First-principles data

Ni₈Bi₈SI (space group P4, tetragonal), r2SCAN-relaxed structure by r²SCAN + Boltzmann transport with a constant mean free path (remark: not checked against measurements) => three-axis-averaged transverse orbital Δρ/ρ(0) at Bℓ = 100 T nm (ℓ the mean free path) 2.4 %, three-axis-averaged transverse orbital Δρ/ρ(0) at Bℓ = 1000 T nm (ℓ the mean free path) 70 %, relative resistivity change from orbital motion in a longitudinal magnetic field, averaged over three axes at Bℓ = 100 T nm 0.98 %, relative resistivity change from orbital motion in a longitudinal magnetic field, averaged over three axes at Bℓ = 1000 T nm 18 %
Pt₅ZnP (space group P4/mmm, tetragonal), r2SCAN-relaxed structure by LAK + Boltzmann transport with a constant mean free path (remark: not checked against measurements) => three-axis-averaged transverse orbital Δρ/ρ(0) at Bℓ = 100 T nm (ℓ the mean free path) 1.5 %, three-axis-averaged transverse orbital Δρ/ρ(0) at Bℓ = 1000 T nm (ℓ the mean free path) 31 %, relative resistivity change from orbital motion in a longitudinal magnetic field, averaged over three axes at Bℓ = 100 T nm 0.48 %, relative resistivity change from orbital motion in a longitudinal magnetic field, averaged over three axes at Bℓ = 1000 T nm 13 %
PtCd (space group P4/mmm, tetragonal), r2SCAN-relaxed structure by PBEsol + Boltzmann transport with a constant mean free path (remark: not checked against measurements) => three-axis-averaged transverse orbital Δρ/ρ(0) at Bℓ = 100 T nm (ℓ the mean free path) 0.46 %, three-axis-averaged transverse orbital Δρ/ρ(0) at Bℓ = 1000 T nm (ℓ the mean free path) 18 %, relative resistivity change from orbital motion in a longitudinal magnetic field, averaged over three axes at Bℓ = 100 T nm 0.096 %, relative resistivity change from orbital motion in a longitudinal magnetic field, averaged over three axes at Bℓ = 1000 T nm 2.0 %
NbNiP2 (space group Pnma), r2SCAN structure, axes b < a < c by HSE06 + Boltzmann transport with a constant mean free path (remark: not checked against measurements) => three-axis-averaged transverse orbital Δρ/ρ(0) at Bℓ = 100 T nm (ℓ the mean free path) 2.0 %, three-axis-averaged transverse orbital Δρ/ρ(0) at Bℓ = 1000 T nm (ℓ the mean free path) 54 %, relative resistivity change from orbital motion in a longitudinal magnetic field, averaged over three axes at Bℓ = 100 T nm 0.81 %, relative resistivity change from orbital motion in a longitudinal magnetic field, averaged over three axes at Bℓ = 1000 T nm 20 %
Ag₂ScAl (space group Fm-3m, cubic), r2SCAN-relaxed structure by HSE06 + Boltzmann transport with a constant mean free path (remark: not checked against measurements) => three-axis-averaged transverse orbital Δρ/ρ(0) at Bℓ = 100 T nm (ℓ the mean free path) 0.83 %, three-axis-averaged transverse orbital Δρ/ρ(0) at Bℓ = 1000 T nm (ℓ the mean free path) 45 %, relative resistivity change from orbital motion in a longitudinal magnetic field, averaged over three axes at Bℓ = 100 T nm 0.29 %, relative resistivity change from orbital motion in a longitudinal magnetic field, averaged over three axes at Bℓ = 1000 T nm 5.1 %
MoCo₂B₄ (space group Immm, orthorhombic), r2SCAN-optimized geometry with lattice parameters a < b < c by r²SCAN + spin-orbit coupling + Boltzmann transport with a constant mean free path (remark: not checked against measurements) => three-axis-averaged transverse orbital Δρ/ρ(0) at Bℓ = 100 T nm (ℓ the mean free path) 0.74 %, three-axis-averaged transverse orbital Δρ/ρ(0) at Bℓ = 1000 T nm (ℓ the mean free path) 25 %, relative resistivity change from orbital motion in a longitudinal magnetic field, averaged over three axes at Bℓ = 100 T nm 0.31 %, relative resistivity change from orbital motion in a longitudinal magnetic field, averaged over three axes at Bℓ = 1000 T nm 11 %
Cr3Si-type Mo₃Al, r2SCAN-relaxed structure by r²SCAN + spin-orbit coupling + Boltzmann transport with a constant mean free path (remark: not checked against measurements) => three-axis-averaged transverse orbital Δρ/ρ(0) at Bℓ = 100 T nm (ℓ the mean free path) 1.5 %, three-axis-averaged transverse orbital Δρ/ρ(0) at Bℓ = 1000 T nm (ℓ the mean free path) 34 %, relative resistivity change from orbital motion in a longitudinal magnetic field, averaged over three axes at Bℓ = 100 T nm 0.33 %, relative resistivity change from orbital motion in a longitudinal magnetic field, averaged over three axes at Bℓ = 1000 T nm 3.2 %
BaRh₂P₂ (space group I4/mmm, tetragonal), r2SCAN-relaxed structure by LAK + Boltzmann transport with a constant mean free path (remark: not checked against measurements) => three-axis-averaged transverse orbital Δρ/ρ(0) at Bℓ = 100 T nm (ℓ the mean free path) 0.97 %, three-axis-averaged transverse orbital Δρ/ρ(0) at Bℓ = 1000 T nm (ℓ the mean free path) 33 %, relative resistivity change from orbital motion in a longitudinal magnetic field, averaged over three axes at Bℓ = 100 T nm 0.38 %, relative resistivity change from orbital motion in a longitudinal magnetic field, averaged over three axes at Bℓ = 1000 T nm 12 %
La₃Pt₄ (space group R-3, rhombohedral), r2SCAN-relaxed structure by HSE06 + Boltzmann transport with a constant mean free path (remark: not checked against measurements) => three-axis-averaged transverse orbital Δρ/ρ(0) at Bℓ = 100 T nm (ℓ the mean free path) 3.0 %, three-axis-averaged transverse orbital Δρ/ρ(0) at Bℓ = 1000 T nm (ℓ the mean free path) 80 %, relative resistivity change from orbital motion in a longitudinal magnetic field, averaged over three axes at Bℓ = 100 T nm 1.8 %, relative resistivity change from orbital motion in a longitudinal magnetic field, averaged over three axes at Bℓ = 1000 T nm 36 %
YRu₄Sn₆ (space group I-42m, tetragonal), r2SCAN-relaxed structure by r²SCAN + spin-orbit coupling + Boltzmann transport with a constant mean free path (remark: not checked against measurements) => three-axis-averaged transverse orbital Δρ/ρ(0) at Bℓ = 100 T nm (ℓ the mean free path) 1.2 %, three-axis-averaged transverse orbital Δρ/ρ(0) at Bℓ = 1000 T nm (ℓ the mean free path) 39 %, relative resistivity change from orbital motion in a longitudinal magnetic field, averaged over three axes at Bℓ = 100 T nm 0.63 %, relative resistivity change from orbital motion in a longitudinal magnetic field, averaged over three axes at Bℓ = 1000 T nm 19 %
Ta₂CrB₂ (space group P4/mbm, tetragonal), r2SCAN-relaxed structure by r²SCAN + Boltzmann transport with a constant mean free path (remark: not checked against measurements) => three-axis-averaged transverse orbital Δρ/ρ(0) at Bℓ = 100 T nm (ℓ the mean free path) 2.5 %, three-axis-averaged transverse orbital Δρ/ρ(0) at Bℓ = 1000 T nm (ℓ the mean free path) 76 %, relative resistivity change from orbital motion in a longitudinal magnetic field, averaged over three axes at Bℓ = 100 T nm 1.1 %, relative resistivity change from orbital motion in a longitudinal magnetic field, averaged over three axes at Bℓ = 1000 T nm 15 %
Nb₅Cu₄Si₄ (space group I4/m, tetragonal), r2SCAN-relaxed structure by PBEsol + Boltzmann transport with a constant mean free path (remark: not checked against measurements) => three-axis-averaged transverse orbital Δρ/ρ(0) at Bℓ = 100 T nm (ℓ the mean free path) 2.8 %, three-axis-averaged transverse orbital Δρ/ρ(0) at Bℓ = 1000 T nm (ℓ the mean free path) 62 %, relative resistivity change from orbital motion in a longitudinal magnetic field, averaged over three axes at Bℓ = 100 T nm 1.4 %, relative resistivity change from orbital motion in a longitudinal magnetic field, averaged over three axes at Bℓ = 1000 T nm 29 %
SrCd₂Ga₂ (space group I4/mmm, tetragonal), r2SCAN-relaxed structure by PBEsol + Boltzmann transport with a constant mean free path (remark: not checked against measurements) => three-axis-averaged transverse orbital Δρ/ρ(0) at Bℓ = 100 T nm (ℓ the mean free path) 0.98 %, three-axis-averaged transverse orbital Δρ/ρ(0) at Bℓ = 1000 T nm (ℓ the mean free path) 30 %, relative resistivity change from orbital motion in a longitudinal magnetic field, averaged over three axes at Bℓ = 100 T nm 0.30 %, relative resistivity change from orbital motion in a longitudinal magnetic field, averaged over three axes at Bℓ = 1000 T nm 8.7 %
Sc₂Ru₁₂P₇ (space group P-6, hexagonal), r2SCAN-relaxed structure by HSE06 + Boltzmann transport with a constant mean free path (remark: not checked against measurements) => three-axis-averaged transverse orbital Δρ/ρ(0) at Bℓ = 100 T nm (ℓ the mean free path) 1.2 %, three-axis-averaged transverse orbital Δρ/ρ(0) at Bℓ = 1000 T nm (ℓ the mean free path) 40 %, relative resistivity change from orbital motion in a longitudinal magnetic field, averaged over three axes at Bℓ = 100 T nm 0.68 %, relative resistivity change from orbital motion in a longitudinal magnetic field, averaged over three axes at Bℓ = 1000 T nm 18 %
LaNiBN (space group P4/nmm), r2SCAN structure by r²SCAN + Boltzmann transport with a constant mean free path (remark: not checked against measurements) => three-axis-averaged transverse orbital Δρ/ρ(0) at Bℓ = 100 T nm (ℓ the mean free path) 1.5 %, three-axis-averaged transverse orbital Δρ/ρ(0) at Bℓ = 1000 T nm (ℓ the mean free path) 35 %, relative resistivity change from orbital motion in a longitudinal magnetic field, averaged over three axes at Bℓ = 100 T nm 0.68 %, relative resistivity change from orbital motion in a longitudinal magnetic field, averaged over three axes at Bℓ = 1000 T nm 14 %
Hf₂Pd₂In (space group P4/mbm, tetragonal), r2SCAN-relaxed structure by r²SCAN + spin-orbit coupling + Boltzmann transport with a constant mean free path (remark: not checked against measurements) => three-axis-averaged transverse orbital Δρ/ρ(0) at Bℓ = 100 T nm (ℓ the mean free path) 2.1 %, three-axis-averaged transverse orbital Δρ/ρ(0) at Bℓ = 1000 T nm (ℓ the mean free path) 55 %, relative resistivity change from orbital motion in a longitudinal magnetic field, averaged over three axes at Bℓ = 100 T nm 1.3 %, relative resistivity change from orbital motion in a longitudinal magnetic field, averaged over three axes at Bℓ = 1000 T nm 22 %
Zr₅ZnSn₃ (space group P6₃/mcm, hexagonal), r2SCAN-relaxed structure by r²SCAN + spin-orbit coupling + Boltzmann transport with a constant mean free path (remark: not checked against measurements) => three-axis-averaged transverse orbital Δρ/ρ(0) at Bℓ = 100 T nm (ℓ the mean free path) 3.1 %, three-axis-averaged transverse orbital Δρ/ρ(0) at Bℓ = 1000 T nm (ℓ the mean free path) 73 %, relative resistivity change from orbital motion in a longitudinal magnetic field, averaged over three axes at Bℓ = 100 T nm 1.8 %, relative resistivity change from orbital motion in a longitudinal magnetic field, averaged over three axes at Bℓ = 1000 T nm 31 %
TlCu₂Te₂ (space group I4/mmm, tetragonal), r2SCAN-relaxed structure by PBEsol + Boltzmann transport with a constant mean free path (remark: not checked against measurements) => three-axis-averaged transverse orbital Δρ/ρ(0) at Bℓ = 100 T nm (ℓ the mean free path) 1.2 %, three-axis-averaged transverse orbital Δρ/ρ(0) at Bℓ = 1000 T nm (ℓ the mean free path) 46 %, relative resistivity change from orbital motion in a longitudinal magnetic field, averaged over three axes at Bℓ = 100 T nm 0.81 %, relative resistivity change from orbital motion in a longitudinal magnetic field, averaged over three axes at Bℓ = 1000 T nm 25 %
YPd2Si2 (space group I4/mmm), r2SCAN structure by LAK + Boltzmann transport with a constant mean free path (remark: not checked against measurements) => three-axis-averaged transverse orbital Δρ/ρ(0) at Bℓ = 100 T nm (ℓ the mean free path) 0.73 %, three-axis-averaged transverse orbital Δρ/ρ(0) at Bℓ = 1000 T nm (ℓ the mean free path) 23 %, relative resistivity change from orbital motion in a longitudinal magnetic field, averaged over three axes at Bℓ = 100 T nm 0.30 %, relative resistivity change from orbital motion in a longitudinal magnetic field, averaged over three axes at Bℓ = 1000 T nm 12 %
Ni3Ti-type TiPd₃, r2SCAN-relaxed structure by HSE06 + Boltzmann transport with a constant mean free path (remark: not checked against measurements) => three-axis-averaged transverse orbital Δρ/ρ(0) at Bℓ = 100 T nm (ℓ the mean free path) 0.58 %, three-axis-averaged transverse orbital Δρ/ρ(0) at Bℓ = 1000 T nm (ℓ the mean free path) 31 %, relative resistivity change from orbital motion in a longitudinal magnetic field, averaged over three axes at Bℓ = 100 T nm 0.12 %, relative resistivity change from orbital motion in a longitudinal magnetic field, averaged over three axes at Bℓ = 1000 T nm 4.8 %
Hf₂Be₁₇ (space group R-3m, rhombohedral), r2SCAN-relaxed structure by r²SCAN + Boltzmann transport with a constant mean free path (remark: not checked against measurements) => three-axis-averaged transverse orbital Δρ/ρ(0) at Bℓ = 100 T nm (ℓ the mean free path) 3.2 %, three-axis-averaged transverse orbital Δρ/ρ(0) at Bℓ = 1000 T nm (ℓ the mean free path) 64 %, relative resistivity change from orbital motion in a longitudinal magnetic field, averaged over three axes at Bℓ = 100 T nm 1.8 %, relative resistivity change from orbital motion in a longitudinal magnetic field, averaged over three axes at Bℓ = 1000 T nm 29 %
hexagonal close-packed magnesium, r2SCAN-relaxed structure by r²SCAN + Boltzmann transport with a constant mean free path (remark: not checked against measurements) => three-axis-averaged transverse orbital Δρ/ρ(0) at Bℓ = 100 T nm (ℓ the mean free path) 3.0 %, three-axis-averaged transverse orbital Δρ/ρ(0) at Bℓ = 1000 T nm (ℓ the mean free path) 69 %, relative resistivity change from orbital motion in a longitudinal magnetic field, averaged over three axes at Bℓ = 100 T nm 1.2 %, relative resistivity change from orbital motion in a longitudinal magnetic field, averaged over three axes at Bℓ = 1000 T nm 27 %
HfVSi (space group P4/nmm, tetragonal), r2SCAN-relaxed structure by r²SCAN + spin-orbit coupling + Boltzmann transport with a constant mean free path (remark: not checked against measurements) => three-axis-averaged transverse orbital Δρ/ρ(0) at Bℓ = 100 T nm (ℓ the mean free path) 1.2 %, three-axis-averaged transverse orbital Δρ/ρ(0) at Bℓ = 1000 T nm (ℓ the mean free path) 29 %, relative resistivity change from orbital motion in a longitudinal magnetic field, averaged over three axes at Bℓ = 100 T nm 0.20 %, relative resistivity change from orbital motion in a longitudinal magnetic field, averaged over three axes at Bℓ = 1000 T nm 4.9 %
B2 IrAl, r2SCAN-relaxed structure by PBEsol + Boltzmann transport with a constant mean free path (remark: not checked against measurements) => three-axis-averaged transverse orbital Δρ/ρ(0) at Bℓ = 100 T nm (ℓ the mean free path) 1.3 %, three-axis-averaged transverse orbital Δρ/ρ(0) at Bℓ = 1000 T nm (ℓ the mean free path) 42 %, relative resistivity change from orbital motion in a longitudinal magnetic field, averaged over three axes at Bℓ = 100 T nm 0.15 %, relative resistivity change from orbital motion in a longitudinal magnetic field, averaged over three axes at Bℓ = 1000 T nm 2.3 %